Simulation summary

Compound, Space group, Case, Method, Remark, Result, experiment
MoPt, -, "(100) film, about 11 Å thick ({0001} on the underlying hexagonal axes), with Co for the outermost Mo", PBE, -, work function 4.84 eV, -
MnNi₉Pt₂, "P2/m, no. 10", -, PBEsol, -, density of states within about 0.4 eV of the Fermi energy 1.373 states/eV per atom; electron spin polarization in an energy window around EF -33.81 %; maximum site-projected spin moment 3.081 Bohr magnetons, -
ordered Ge₀.₇₅Si₀.₂₅, "P1̄, no. 2", "In incorporated on the Si sublattice (In_Si), site fraction 1/8", GFN1-xTB (tight binding), -, computed gap between the highest occupied and lowest unoccupied levels 0.000 eV, -
Ni₂Pt, "P2/m, no. 10", "(001) face, d_slab = 6.3 Å", vdW-DF-cx, -, magnetic moment 0.59 Bohr magnetons per atom, -
Al₃In₂N₆Sc, "P31m, no. 157", "neutral Al vacancy (V_Al), relative to the pure elements, supercell of 36 atoms", PBEsol, -, formation enthalpy 8.97 eV, -
CsAgCl2, Cmcm, "(001) surface, 8.7 Å film", PBE+D4, -, electron affinity 2.75 eV, -
CoCuGe₂, "Pmn2₁, no. 31", "Pd incorporated on the Co sublattice (Pd_Co), dopant: Pd, 12.5%", r2SCAN, -, density of states within about 0.4 eV of the Fermi energy 0.392 states/eV per atom, -
anatase-type O₂Zr, "I4₁/amd, no. 141", "(001) face, d_slab = 8.0 Å", HSE06@PBE, -, computed bandgap 5.26 eV, O2Zr (phase not stated): band gap 5.8 eV (gate oxide)
AgCuS, "Pnma, no. 62", "(010) face, d_slab = 7.9 Å", PBE, -, ionization energy 5.47 eV, -
PaPt₃, "P6₃/mmc, no. 194", "Hf incorporated on the Pa sublattice (Hf_Pa), site fraction 1/6", r²SCAN+D3(BJ)-ATM, -, density of states within about 0.4 eV of the Fermi energy 0.455 states/eV per atom, -
B1 CTa, -, -, PBEsol, -, density of states within about 0.2 eV of the Fermi energy 0.313 states/eV per atom; mean Fermi velocity ⟨vF⟩ 9.602 10⁵ m/s, -
ordered Al₁.₅Ga₀.₅O₃, "R3, no. 146", "Zn incorporated on the Ga sublattice (Zn_Ga), site fraction 1/4", PBE, doubtful: it includes the strain energy of another functional's geometry, energy of substitution 2.90 eV, -
TiVGe4, F222, "Mn substituting for V, 1 in 6", PBEsol, -, density of states within about 0.4 eV of the Fermi energy 0.468 states/eV per atom; electron spin polarization in an energy window around EF 5.45 %; total magnetization of the cell 2.843 Bohr magnetons; maximum site-projected spin moment 2.305 Bohr magnetons, -
ordered MgSe₀.₂₅Te₀.₇₅, "P4̄m2, no. 115", "As incorporated on the Se sublattice (As_Se), site fraction 1/4", HSE06@PBE, -, computed widest band gap in the vicinity of the Fermi level 1.786 eV; computed gap between the highest occupied and lowest unoccupied levels 1.032 eV; total magnetization of the cell 1 Bohr magnetons; maximum site-projected spin moment 0.212 Bohr magnetons, -
KLi₃Nb₄O₁₂, "R3, no. 146", -, PBEsol, doubtful, CBM effective mass 1.69 m_e, -
CNZr₃, "R3c, no. 161", "S incorporated on the C sublattice (S_C), site fraction 1/6", r2SCAN, -, lattice parameter a 5.744 angstrom; c 16.06 angstrom; mean dopant–neighbour distance over the 6 closest atoms 2.477 angstrom; relative change in volume per atom 2.238 %, -
Al₂N₄ScY, "R3̄m, no. 166", "S incorporated on the N sublattice (S_N) (next to 3 Al and 3 Y), site fraction 1/16", LDA, doubtful: it includes the strain energy of another functional's geometry, energy of substitution 2.01 eV, -
δ-WN, P-6m2, "(11-20) surface, 8.6 Å film", PBE, -, density of states within about 0.2 eV of the Fermi energy 0.536 states/eV per atom, -
ordered NiGe₀.₅Si₀.₅, "Pmc2₁, no. 26", "(010) face, d_slab = 5.7 Å", PBE, -, ⟨dNN⟩ 2.282 angstrom; film thickness t from the outermost nuclear positions 4.174 angstrom; shortest interatomic distance d_min 2.239 angstrom, -
Cd₂PtZn, "P4/mmm, no. 123", -, PBE, -, density of states within about 0.4 eV of the Fermi energy 0.346 states/eV per atom, -
Ge₂MoSi₂Ti, "F222, no. 22", -, PBE, -, density of states within about 0.2 eV of the Fermi energy 0.478 states/eV per atom, -
Al₂As₅GaIn₂, "Cm, no. 8", -, PW91, -, orientationally averaged effective hole mass (harmonic average) 0.124 m_e, -
Au₂BiSn, "P6̄m2, no. 187", -, PBE, -, lattice parameter a 4.544 angstrom; c 5.658 angstrom; mass density 11.84 g/cc; ⟨dNN⟩ 2.878 angstrom; avg. distance from Au to its 8 NNs 2.943 angstrom, -
ordered Mg₀.₅Hg₀.₅S, "P4/mmm, no. 123", "(110) face, d_slab = 13.6 Å", PBEsol, doubtful: it includes the strain energy of another functional's geometry, E_surf 0.38 J/m2, -